Simulation summary

crystal & space group & system & theory & mean atomic volume [Å3/atom] \\
\hline
PbGe₂ & P3̄m1, No. 164 & - & r2SCAN & 28.8 \\
Sn₃SeS₅ & R3, No. 146 & - & HSE06+D3(BJ) & 22.3 \\
Rb₅K₃S₄ & Pm, No. 6 & - & LDA & 30.2 \\
Cd2Hg3STe4 & Cm & -2.4% uniaxial strain along [010] & r2SCAN & 33.0 \\
Pb7S2Se2Te3 & C2/m & - & PBEsol & 29.7 \\
Ag₂Au & I4/mmm, No. 139 & +2% biaxial strain in the (001) plane & MACE-MPA-0 (machine-learned potential) & 18.1 \\
Sr₅Te₃SSe & Cm, No. 8 & - & r2SCAN & 34.2 \\
Ca₂AuZn₆ & P3̄m1, No. 164 & - & SevenNet-l3i5 (machine-learned potential) & 19.2 \\